Relaxed structures from a DFT study of CH2CH2OH adsorbed on Ru(0001) precovered with 2.5 acac per nm²

They can include metastable forms and reference structures, such as a clean host or a free molecule. Learned potentials proposed many of the starting structures, and made any amorphous part.

A slab (C22H33O9Ru100), relaxed in rev-vdW-DF2 with the first 50 atoms held:
164
Lattice="13.5531 0 0 -6.7765 11.7373 0 0 0 25" pbc="T T F"
Ru 0 1.565 6
Ru 2.711 1.565 6
Ru 5.421 1.565 6
Ru 8.132 1.565 6
Ru 10.842 1.565 6
Ru -1.355 3.912 6
Ru 1.355 3.912 6
Ru 4.066 3.912 6
Ru 6.777 3.912 6
Ru 9.487 3.912 6
Ru -2.711 6.26 6
Ru 0 6.26 6
Ru 2.711 6.26 6
Ru 5.421 6.26 6
Ru 8.132 6.26 6
Ru -4.066 8.607 6
Ru -1.355 8.607 6
Ru 1.355 8.607 6
Ru 4.066 8.607 6
Ru 6.776 8.607 6
Ru -5.421 10.955 6
Ru -2.711 10.955 6
Ru 0 10.955 6
Ru 2.711 10.955 6
Ru 5.421 10.955 6
Ru 1.355 0.782 8.138
Ru 4.066 0.782 8.138
Ru 6.777 0.782 8.138
Ru 9.487 0.782 8.138
Ru 12.198 0.782 8.138
Ru 0 3.13 8.138
Ru 2.711 3.13 8.138
Ru 5.421 3.13 8.138
Ru 8.132 3.13 8.138
Ru 10.843 3.13 8.138
Ru -1.355 5.477 8.138
Ru 1.355 5.477 8.138
Ru 4.066 5.477 8.138
Ru 6.777 5.477 8.138
Ru 9.487 5.477 8.138
Ru -2.711 7.825 8.138
Ru 0 7.825 8.138
Ru 2.711 7.825 8.138
Ru 5.421 7.825 8.138
Ru 8.132 7.825 8.138
Ru -4.066 10.172 8.138
Ru -1.355 10.172 8.138
Ru 1.355 10.172 8.138
Ru 4.066 10.172 8.138
Ru 6.777 10.172 8.138
Ru 0.005 1.565 10.269
Ru 2.708 1.565 10.273
Ru 5.429 1.571 10.275
Ru 8.128 1.558 10.286
Ru 10.845 1.579 10.26
Ru -1.356 3.907 10.26
Ru 1.351 3.898 10.28
Ru 4.076 3.913 10.305
Ru 6.779 3.911 10.284
Ru 9.482 3.907 10.274
Ru -2.719 6.27 10.272
Ru -0.004 6.266 10.257
Ru 2.723 6.267 10.275
Ru 5.415 6.258 10.288
Ru 8.138 6.269 10.288
Ru -4.069 8.603 10.27
Ru -1.364 8.608 10.289
Ru 1.352 8.614 10.25
Ru 4.064 8.602 10.283
Ru 6.782 8.608 10.297
Ru -5.426 10.949 10.288
Ru 2.704 10.941 10.261
Ru 5.436 10.946 10.272
Ru -2.705 10.953 10.274
Ru 0.004 10.954 10.288
Ru 1.382 0.776 12.314
Ru 4.041 0.766 12.302
Ru 9.53 0.774 12.31
Ru 12.187 0.791 12.31
Ru 8.157 3.1 12.344
Ru 10.857 3.138 12.303
Ru -1.34 5.48 12.293
Ru 1.318 5.472 12.281
Ru 9.514 5.453 12.337
Ru 0.009 7.822 12.31
Ru 5.425 7.832 12.312
Ru -4.042 10.224 12.324
Ru -1.357 10.184 12.313
Ru 4.069 10.185 12.303
Ru 6.765 0.755 12.365
Ru -0.007 3.136 12.386
Ru 2.685 3.11 12.357
Ru 5.411 3.105 12.396
Ru 4.027 5.497 12.366
Ru 6.762 5.504 12.366
Ru 8.162 7.825 12.373
Ru 1.361 10.132 12.376
Ru 6.759 10.186 12.385
Ru -2.66 7.832 12.483
Ru 2.707 7.787 12.454
O 10.81 0.038 13.974
H 7.221 5.956 14.159
O 7.964 3.139 14.382
C 6.788 3.721 14.423
O 9.845 5.244 14.43
O 3.491 5.783 14.407
C 3.233 7.133 14.424
C 1.798 7.558 14.424
O 8.613 7.871 14.389
C -3.658 8.274 14.411
O 6.445 0.714 14.489
O 2.537 3.323 14.544
C 0.058 3.353 14.531
O 1.437 9.93 14.509
O 6.538 10.345 14.458
C 5.565 2.95 14.604
C -2.545 7.31 14.616
H 2.662 4.309 14.69
H 1.146 6.712 14.71
H -4.098 10.402 14.666
H -0.086 4.416 14.808
H 5.26 7.791 14.843
H -0.803 2.796 14.944
C 6.745 5.165 14.854
C 5.623 1.556 14.97
C -2.88 5.976 15.043
H -2.397 9.945 15.028
H 1.379 1.728 15.065
H 4.745 3.501 15.065
H 5.739 5.489 15.14
H -1.688 7.748 15.138
C 1.41 8.813 15.087
C -3.443 9.612 15.096
C 1.324 2.827 15.169
C 4.234 7.911 15.245
C 10.861 0.191 15.286
H 4.002 8.985 15.263
H 9.788 2.033 15.412
H 3.688 0.846 15.497
H 8.789 0.6 15.573
H 7.465 5.288 15.683
C 6.171 10.543 15.652
C 9.766 1.024 15.86
C 4.648 1.057 16.003
C 5.067 11.342 16.067
H 1.4 3.083 16.246
H -3.73 9.519 16.161
C -2.334 5.459 16.347
H 4.247 7.525 16.285
H 7.432 8.952 16.328
H 5.018 0.122 16.442
H -2.442 4.369 16.404
H -1.277 5.738 16.473
C 0.98 8.776 16.526
H 0.167 8.043 16.662
C 6.995 9.876 16.732
H 4.453 1.806 16.783
H 0.642 9.768 16.853
H 9.838 1.105 16.953
H -5.729 10.54 17.03
H 4.961 11.482 17.144
H -2.896 5.919 17.179
H 1.817 8.438 17.162
H 6.396 9.664 17.628

A slab (C22H33O9Ru100), relaxed in rev-vdW-DF2 with the first 50 atoms held:
164
Lattice="13.5531 0 0 -6.7765 11.7373 0 0 0 25" pbc="T T F"
Ru 0 1.565 6
Ru 2.711 1.565 6
Ru 5.421 1.565 6
Ru 8.132 1.565 6
Ru 10.842 1.565 6
Ru -1.355 3.912 6
Ru 1.355 3.912 6
Ru 4.066 3.912 6
Ru 6.777 3.912 6
Ru 9.487 3.912 6
Ru -2.711 6.26 6
Ru 0 6.26 6
Ru 2.711 6.26 6
Ru 5.421 6.26 6
Ru 8.132 6.26 6
Ru -4.066 8.607 6
Ru -1.355 8.607 6
Ru 1.355 8.607 6
Ru 4.066 8.607 6
Ru 6.776 8.607 6
Ru -5.421 10.955 6
Ru -2.711 10.955 6
Ru 0 10.955 6
Ru 2.711 10.955 6
Ru 5.421 10.955 6
Ru 1.355 0.782 8.138
Ru 4.066 0.782 8.138
Ru 6.777 0.782 8.138
Ru 9.487 0.782 8.138
Ru 12.198 0.782 8.138
Ru 0 3.13 8.138
Ru 2.711 3.13 8.138
Ru 5.421 3.13 8.138
Ru 8.132 3.13 8.138
Ru 10.843 3.13 8.138
Ru -1.355 5.477 8.138
Ru 1.355 5.477 8.138
Ru 4.066 5.477 8.138
Ru 6.777 5.477 8.138
Ru 9.487 5.477 8.138
Ru -2.711 7.825 8.138
Ru 0 7.825 8.138
Ru 2.711 7.825 8.138
Ru 5.421 7.825 8.138
Ru 8.132 7.825 8.138
Ru -4.066 10.172 8.138
Ru -1.355 10.172 8.138
Ru 1.355 10.172 8.138
Ru 4.066 10.172 8.138
Ru 6.777 10.172 8.138
Ru 0.008 1.575 10.269
Ru 2.713 1.57 10.268
Ru 5.426 1.573 10.271
Ru 8.129 1.559 10.285
Ru 10.846 1.581 10.254
Ru -1.353 3.915 10.253
Ru 1.353 3.914 10.295
Ru 4.068 3.911 10.287
Ru 6.779 3.911 10.285
Ru 9.48 3.908 10.274
Ru -2.716 6.268 10.271
Ru 0 6.261 10.274
Ru 2.714 6.26 10.28
Ru 5.416 6.261 10.277
Ru 8.14 6.263 10.281
Ru -4.071 8.607 10.271
Ru -1.362 8.608 10.28
Ru 1.363 8.603 10.285
Ru 4.071 8.609 10.288
Ru 6.785 8.608 10.283
Ru 0.001 10.949 10.288
Ru 2.709 10.947 10.264
Ru 5.436 10.949 10.27
Ru -5.427 10.954 10.287
Ru -2.704 10.958 10.275
Ru 1.381 0.773 12.307
Ru 4.047 0.769 12.3
Ru 9.543 0.783 12.307
Ru 12.195 0.795 12.301
Ru 8.155 3.1 12.347
Ru 10.857 3.143 12.296
Ru -1.339 5.465 12.291
Ru 4.094 5.502 12.308
Ru 9.523 5.453 12.337
Ru -0.015 7.825 12.34
Ru 5.425 7.797 12.31
Ru -4.048 10.229 12.334
Ru -1.385 10.194 12.304
Ru 4.085 10.188 12.306
Ru 6.748 0.767 12.359
Ru -0.02 3.105 12.379
Ru 2.689 3.114 12.368
Ru 5.398 3.131 12.402
Ru 1.353 5.492 12.37
Ru 6.756 5.507 12.361
Ru -2.692 7.832 12.432
Ru 2.767 7.815 12.399
Ru 8.14 7.817 12.358
Ru 1.357 10.178 12.392
Ru 6.756 10.177 12.377
O 10.837 0.041 13.975
H 1.353 10.956 14.063
H 7.33 5.915 14.167
O 7.978 3.105 14.395
C 6.818 3.718 14.44
O 9.941 5.257 14.428
O 8.478 7.8 14.393
O 0.183 8.025 14.381
C -3.839 8.291 14.431
C 1.359 8.633 14.378
O 6.417 10.122 14.444
O 6.412 0.744 14.495
C -0.004 2.886 14.521
O 1.696 5.614 14.537
H -4.371 10.432 14.483
C 5.573 2.985 14.618
O 2.439 3.121 14.581
C -2.667 7.447 14.611
C 2.578 7.855 14.619
H 1.479 1.302 14.724
H 2.164 4.089 14.691
C 1.381 10.064 14.831
H -0.817 2.222 14.858
H -0.198 3.885 14.944
C 6.84 5.159 14.876
C 5.58 1.59 14.958
C -2.801 6.062 14.979
C 2.537 6.48 14.993
C -3.728 9.684 15.016
H -2.693 10.043 15.043
C 1.301 2.35 15.056
H 4.756 3.55 15.066
H -1.807 7.949 15.06
H 3.396 8.421 15.075
H 5.862 5.538 15.178
C 10.956 0.236 15.278
H 10.293 2.262 15.317
H 3.696 0.686 15.366
H 0.468 10.278 15.403
H 2.286 10.294 15.408
H 9.017 1.108 15.608
C 6.001 10.26 15.63
H 7.573 5.247 15.697
C 10.077 1.308 15.833
C 4.559 1.072 15.936
H 3.726 4.986 16.035
H -0.922 5.85 15.979
H -4.138 9.658 16.044
C -1.977 5.567 16.135
C 3.426 6.038 16.126
C 5.032 11.216 16.062
H 1.35 2.362 16.167
H -2.068 4.479 16.242
H 4.312 6.68 16.219
H 7.138 8.53 16.189
H 4.989 0.232 16.5
H 4.193 1.852 16.616
C 6.606 9.353 16.683
H 10.215 1.437 16.915
H -2.309 6.06 17.064
H 2.845 6.135 17.062
H 4.949 11.358 17.142
H 7.322 9.916 17.306
H 5.83 8.964 17.36

A slab (C22H33O9Ru100), relaxed in rev-vdW-DF2 with the first 50 atoms held:
164
Lattice="13.5531 0 0 -6.7765 11.7373 0 0 0 25" pbc="T T F"
Ru 0 1.565 6
Ru 2.711 1.565 6
Ru 5.421 1.565 6
Ru 8.132 1.565 6
Ru 10.842 1.565 6
Ru -1.355 3.912 6
Ru 1.355 3.912 6
Ru 4.066 3.912 6
Ru 6.777 3.912 6
Ru 9.487 3.912 6
Ru -2.711 6.26 6
Ru 0 6.26 6
Ru 2.711 6.26 6
Ru 5.421 6.26 6
Ru 8.132 6.26 6
Ru -4.066 8.607 6
Ru -1.355 8.607 6
Ru 1.355 8.607 6
Ru 4.066 8.607 6
Ru 6.776 8.607 6
Ru -5.421 10.955 6
Ru -2.711 10.955 6
Ru 0 10.955 6
Ru 2.711 10.955 6
Ru 5.421 10.955 6
Ru 1.355 0.782 8.138
Ru 4.066 0.782 8.138
Ru 6.777 0.782 8.138
Ru 9.487 0.782 8.138
Ru 12.198 0.782 8.138
Ru 0 3.13 8.138
Ru 2.711 3.13 8.138
Ru 5.421 3.13 8.138
Ru 8.132 3.13 8.138
Ru 10.843 3.13 8.138
Ru -1.355 5.477 8.138
Ru 1.355 5.477 8.138
Ru 4.066 5.477 8.138
Ru 6.777 5.477 8.138
Ru 9.487 5.477 8.138
Ru -2.711 7.825 8.138
Ru 0 7.825 8.138
Ru 2.711 7.825 8.138
Ru 5.421 7.825 8.138
Ru 8.132 7.825 8.138
Ru -4.066 10.172 8.138
Ru -1.355 10.172 8.138
Ru 1.355 10.172 8.138
Ru 4.066 10.172 8.138
Ru 6.777 10.172 8.138
Ru 0.003 1.56 10.277
Ru 2.701 1.564 10.271
Ru 5.423 1.57 10.269
Ru 8.124 1.559 10.278
Ru 10.838 1.573 10.259
Ru -1.354 3.91 10.262
Ru 1.348 3.903 10.278
Ru 4.067 3.902 10.299
Ru 6.778 3.906 10.284
Ru 9.48 3.91 10.272
Ru 5.413 6.249 10.269
Ru -2.716 6.276 10.271
Ru -0.005 6.274 10.262
Ru 2.722 6.263 10.272
Ru 8.139 6.27 10.282
Ru -4.063 8.606 10.271
Ru -1.36 8.614 10.277
Ru 1.363 8.607 10.296
Ru 4.065 8.603 10.254
Ru 6.789 8.609 10.269
Ru -5.428 10.955 10.296
Ru -2.708 10.952 10.275
Ru -0.001 10.95 10.283
Ru 2.691 10.952 10.27
Ru 5.436 10.96 10.265
Ru 1.352 0.766 12.332
Ru 4.027 0.771 12.298
Ru 9.535 0.778 12.315
Ru 12.175 0.82 12.344
Ru 8.155 3.098 12.339
Ru 10.857 3.149 12.294
Ru -1.33 5.497 12.293
Ru 1.318 5.506 12.288
Ru 9.52 5.461 12.333
Ru 0.001 7.818 12.316
Ru 5.442 7.817 12.323
Ru -4.064 10.224 12.333
Ru -1.364 10.181 12.31
Ru 4.119 10.168 12.276
Ru 6.745 0.765 12.354
Ru 0 3.149 12.374
Ru 2.677 3.115 12.355
Ru 5.406 3.108 12.379
Ru 4.04 5.495 12.361
Ru 6.779 5.494 12.356
Ru 2.704 7.8 12.443
Ru 8.168 7.825 12.36
Ru 1.375 10.191 12.37
Ru 6.72 10.185 12.387
Ru -2.652 7.844 12.488
O 5.238 9.831 14.042
O 10.642 0.692 14.14
H 7.347 5.904 14.109
O 8.01 3.058 14.389
C 6.86 3.683 14.421
O 9.908 5.246 14.417
O 3.656 5.726 14.433
O 8.622 7.826 14.359
C 3.591 8.169 14.44
C -3.667 8.276 14.414
C 5.049 8.454 14.356
O 1.275 10.341 14.424
O 6.326 0.714 14.459
C 0.064 3.43 14.505
O 2.555 3.357 14.514
C 5.589 2.988 14.586
C 2.968 6.896 14.567
C -2.539 7.346 14.634
H -4.184 10.396 14.587
H 2.807 4.331 14.662
H -0.134 4.486 14.753
C 6.84 5.132 14.809
C 5.537 1.593 14.93
H -0.789 2.853 14.896
H 3.013 8.994 14.868
H 4.809 3.594 15.047
C -2.844 5.997 15.044
H 5.835 5.473 15.063
H 1.065 5.977 15.076
C -3.547 9.627 15.088
H -2.512 9.992 15.119
H 1.363 1.847 15.18
C 1.33 2.951 15.18
H -1.689 7.796 15.158
H 3.585 0.856 15.343
C 10.614 0.27 15.366
C 1.72 6.793 15.415
H 1.144 7.728 15.383
H 12.738 0.28 15.525
H 6.896 8.183 15.49
H 7.545 5.279 15.646
C 5.809 8.128 15.626
C 1.583 10.748 15.588
C 4.493 1.133 15.912
H 5.531 7.14 16.012
C 2.758 11.406 16.021
C 11.87 0.548 16.148
H -3.949 9.544 16.118
H 1.416 3.304 16.229
H -0.324 9.993 16.227
C -2.295 5.487 16.348
H 4.846 0.238 16.438
H 11.939 1.622 16.385
H -2.377 4.394 16.398
H 5.505 8.875 16.385
H -1.249 5.798 16.487
H 2.015 6.585 16.462
H 4.214 1.921 16.623
C 0.616 10.328 16.682
H 2.877 11.383 17.108
H 5.128 11.714 17.084
H -2.879 5.927 17.174
H 1.043 9.498 17.269
H 0.418 11.159 17.375
